According to r2SCAN+rVV10//rev-vdW-DF2, the reaction Rh(acac)(cod)* → Rh(CH3C(O)CHC(CH2)O)(cod)* + H* on Rh(111) precovered with 0.6 acac per nm² (1.57 nm² cell, acac: acetylacetonate, cod: 1,5-cyclooctadiene) (remark: the same calculation in rev-vdW-DF2 missed its lab check on clean surfaces' barriers; the slab's lower magnetic state isn't used) has an activation barrier from the adsorbed reactant of 0.39 eV and an energy of the transition state less that on the clean surface, both relative to the gas of 0.04 eV. At the rev-vdW-DF2//r2SCAN+rVV10 level, the reaction 1/2 Br2(g) → Br(surface) on initially unpassivated TiN(100) with bromine adsorbed to an areal density of 16.8 atoms/nm² (surface area of 0.71 nm² per cell) (remark: not checked against measurements; a rebuilt layer, which a real surface needn't reach; the slab may be too thin) shows a mean reaction energy (from zero up to this coverage) of -0.95 eV and a mean reaction energy (from 11.2 per nm² up to this coverage) of -0.14 eV. At the r2SCAN+rVV10 level, the reaction OH(surface) + 1/2 Cl2(g) → Cl(surface) + 1/2 O2(g) + 1/2 H2(g) on rearranged form of amorphous InGaZnO4 with OH, after replacing 6.9 OH per nm² by Cl (1.16 nm² cell) (remark: not checked against measurements; a rebuilt layer, which a real surface needn't reach; one patch of a glass that a learned potential made) shows a mean reaction energy (from zero up to this coverage) of 1.13 eV. At the DFT (r2SCAN) level, the point defect Hᵢ in rutile SnO₂ (space group P4₂/mnm, #136) (minimum-energy configuration at every charge state) (remark: not checked against measurements) shows a lowest principal value of the elastic dipole (positive if it expands the crystal) (charge +1, Fermi level at the valence band top) of -2.8 eV, a middle principal value of the elastic dipole (positive if it expands the crystal) (charge +1, Fermi level at the valence band top) of 2.9 eV and a highest principal value of the elastic dipole (positive if it expands the crystal) (charge +1, Fermi level at the valence band top) of 7.8 eV. According to optB88-vdW//r2SCAN+rVV10, the reaction [C4H9O3P]H* + MoCl5 → [C4H9O3P]MoCl4* + HCl at a full inhibitor layer of butylphosphonic acid (bound by BuPO3H2 + OH* → PC4H10O3* + H2O; 3.4 per nm²), less one molecule per cell, on a-TiO₂ (4.1 OH/nm²) (A = 1.46 nm² per cell) (remark: not checked against measurements; from a constrained structure, not a true saddle; one patch of a glass that a learned potential made; the products lie above the transition state; the reference layer relaxed to a lower form) has a transition-state energy (relative to the separated reactants) of -0.73 eV. According to r2SCAN-D4//ωB97X-D3(BJ), gaseous NiF(dmap) (name: (1-dimethylamino-2-propoxo)fluoronickel) (remark: not checked against measurements) has a vertical ionization energy of 8.09 eV, an adiabatic ionization energy of 7.70 eV, an adiabatic electron affinity of 0.67 eV and an anion vertical detachment energy of 1.03 eV. According to RPBE, the θ-CuAl₂ (101)[010] symmetric tilt grain boundary with Cu replacing Al (number of solute atoms per unit GB area = 1.08 nm⁻²) (remark: not checked against measurements; a lower structure of the clean boundary exists) has a segregation energy from the same sort of site in bulk CuAl2 (negative if bound) (most stable site) of -0.48 eV. At the rev-vdW-DF2//r2SCAN+rVV10 level, the reaction O(surface) + F2(g) → 2 F(surface) + 1/2 O2(g) on fluorinated bixbyite In₂O₃(111) with 3.4 μ-F per nm², after each of 2.3 O per nm² was exchanged for 2 F (surface area of 1.78 nm² per cell) (remark: not checked against measurements; a rebuilt layer, which a real surface needn't reach) shows a mean reaction energy (from zero up to this coverage) of -4.18 eV. According to r2SCAN+rVV10, the reaction Si-Si + H2O → Si-OH + H-Si of one molecule with one Si-Si bond in a-SiC:H (42 at.% H, Si₄₀C₄₄H₆₀) (at one 2.39 Å bond picked for a low transition state, with the attacked Si bonded to 2 C and 2 Si, and the leaving Si to 1 H, 2 C and 1 Si at angles of 98°, 116° and 116° to the bond, in the product) (remark: the glass is a bond-switching model) has a distance from the attacked Si to the leaving Si of 3.63 Å, a distance from the attacked Si to the molecule's O of 1.66 Å, a distance from the molecule's O to the transferred H of 2.37 Å and a distance from the leaving Si to the transferred H of 1.48 Å. At the r2SCAN + transition-state theory level, V_O in a-In-Ga-O (In:Ga = 1:5) (average over samples) (remark: a learned potential made the glass; not checked against measurements) shows an activation energy of the defect's diffusivity (charge +2, 100 to 400 °C) of 1.51 eV. At the rev-vdW-DF2//r2SCAN+rVV10 level, the reaction Cl* + H* → HCl(g) (recombinative desorption) at the two atoms of one dimer (Si-Cl and Si-H) on otherwise H-covered Si(001)-2×1 under −1.5% in-plane strain (A = 2.29 nm² per surface cell) (remark: not checked against measurements) shows a reaction energy (to the separated products) of 2.81 eV, a reaction energy (to the adsorbed products, before desorption) of 2.54 eV and a desorption energy of the gaseous product of 0.27 eV. According to ωB97M-V//r2SCAN+rVV10, the reaction Al(C2H5)2* + F* + C2H6(g) → Al(C2H5)3* + HF(g) at the added Al atom (originally bonded to 5 F) on (01-12) face of α-AlF₃ after addition of one AlF₃ formula unit (surface area of 1.92 nm² per cell) (remark: not checked against measurements; a state may be metastable) has a reaction energy of the ligand's uptake of 2.95 eV. At the HISS level, the O-site N dopant in amorphous InGaZnO (In/Ga/Zn = 3/1/2) (at an O site with original In–O bond lengths of 2.08, 2.16, 2.20 and 2.28 Å) (remark: a learned potential made the glass; not checked against measurements, and a related check on crystals missed; a single hole may be bound too weakly; one site in one model) shows an effective correlation energy U of 0.31 eV. According to HISS, interstitial H in amorphous In-Ga oxide (In:Ga = 1:1) (mean over sites) (remark: a learned potential made the glass; leaves out levels buried in the valence band, so may be too shallow) has a filled Kohn-Sham level of H relative to the conduction band minimum (charge -1) of -3.00 eV. According to transition-state theory on r2SCAN+rVV10, MoCl5 adsorbed on a full inhibitor layer of hexanethiol (bound by HexSH + OH* → C6H13S* + H2O; 4.5 per nm²), less one molecule per cell, on a-Al₂O₃ (7.2 OH/nm²) (A = 1.11 nm² per cell) (remark: not checked against measurements; one patch of a glass that a learned potential made; the slab has a lower form; with estimated vibrations) has a Arrhenius activation energy of molecular desorption (400 °C) of 0.75 eV, a log10 of the prefactor of molecular desorption in s⁻¹ (400 °C) of 16.5, a log10 of the rate constant of molecular desorption in s⁻¹ (250 °C) of 9.3, a log10 of the rate constant of molecular desorption in s⁻¹ (400 °C) of 10.9 and a log10 of the rate constant of molecular desorption in s⁻¹ (550 °C) of 11.9. According to RPBE ΔSCF on r2SCAN+rVV10 geometries, a surface Ru atom (bonded to 6 Al and 4 Ru, and to C and Co of the adsorbate; 0.2 Å above the adsorbate-free surface's top heavy atom; one of 2 alike) beside reacted dicobalt hexacarbonyl tert-butylacetylene (split into C10H9Co2O4 (on Al and Ru), 2 × CO (on Ru) and H (on Ru)) on clean (110) surface of RuAl (surface concentration Γ = 1.00 nm⁻²) (remark: its lab check passed, but had no case like this; its calibration, in a metal, may not carry over; other products may be lower) has a core-level Ru 3d5/2 binding energy (from the Fermi level, calibrated to one measured line) of 279.41 eV. At the DFT (r2SCAN) level, slip by 1/2[1-10] on (111) in Cu₃Au (space group Pm-3m, #221) (2.19 Å between the planes across the cut, both in-plane directions shortened by 2%) shows a slip vector length of 2.588 Å. At the DFT (r2SCAN) level, W segregated to the coincidence interface between Ru(0001) and TiN(001) (solute replacing Ru, d = 3.1 Å from the interface plane, solute density 1/1.01 nm⁻², coincidence cell 16:11, twist 4.3°, ε(TiN) = 3.1%, -0.2%) (remark: not checked against measurements; an idealized interface, with no sites tried inside the TiN) shows a segregation energy from a substitutional site in bulk Ru (negative if bound) of -0.38 eV. According to DFT-PBEsol, perovskite CaTiO3 with 2 Zr for Ti in 8 formula units (one quasi-random cell, stress-free, space group P1, pseudocubic axes a ≤ b ≤ c) (remark: not checked against measurements; functionals give different space groups; the cell is polar, so this may be a frozen ferroelectric's response; includes local shifts around the defects) has an ionic polarization from formal charges of 1.8 μC/cm². At the harmonic transition-state theory on r2SCAN+rVV10//rev-vdW-DF2 level, CH₃CH(CH₃)C(CH₃)CH₃* → CH₃C(CH₃)C(CH₃)CH₃* + H* on Ru(10-11) (remark: the same calculation in rev-vdW-DF2 missed its lab check on barriers) shows a log10 of the backward rate constant in s⁻¹ (300 °C, per site at unit coverages) of 5.8. At the DFT (r2SCAN) level, host O atom near the interface of a-HfO₂ on a-InGaZnO₄ (3.1 Å into the amorphous HfO2 from interface 1, total charge +1, reaction: O-H → H on another O, sought towards the channel's middle) (remark: one path at one site in one model; only H's modes are counted; not checked against measurements) shows a zero-point correction to the forward barrier (with hydrogen) of -0.137 eV, a zero-point correction to the forward barrier (with deuterium) of -0.097 eV, a zero-point correction to the reverse barrier (with hydrogen) of -0.142 eV, a zero-point correction to the reverse barrier (with deuterium) of -0.101 eV, a zero-point correction to the reaction energy (with hydrogen) of 0.006 eV and a zero-point correction to the reaction energy (with deuterium) of 0.004 eV. At the DFT (r2SCAN) level, the point defect Si(Ge) in Ge (at the measured lattice, charge 0, Td symmetry, local vibrational mode: the only one, 3-fold degenerate) shows a harmonic wavenumber of 383 cm-1, a harmonic wavenumber (64-site cell, one k-point) of 392 cm-1 and a harmonic wavenumber (³⁰Si in place of ²⁸Si at the defect's Si) of 373 cm-1. At the DD-PBE0 level, interstitial O in amorphous Ga-Zn oxide (Ga:Zn = 1:1) (at a site where it rests at charge 0 as a peroxide ion, with O bonded to Zn at 1.96 Å, Zn at 1.98 Å, and O bonded to Ga at 1.91 Å, Zn at 2.17 Å) (remark: a learned potential made the glass; not checked against measurements, and a related check on crystals missed; one site in one model) shows a transition level below conduction band (0/-2) of 1.83 eV and a transition level above valence band (0/-2) of 2.60 eV. At the detailed balance with unit sticking on optB88-vdW//rev-vdW-DF2 level, Al(CH₃CH(CH₂)CH₃)2(Me-amd)* on Al–Sc-terminated Al₃Sc(111) (Me-amd: N,N'-dimethylacetamidinate) (remark: the same calculation in rev-vdW-DF2 missed its lab check on binding energies) shows a log10 of the desorption rate constant in s⁻¹ (200 °C) of 3.6, a log10 of the desorption rate constant in s⁻¹ (300 °C) of 6.6 and a log10 of the desorption rate constant in s⁻¹ (400 °C) of 8.7.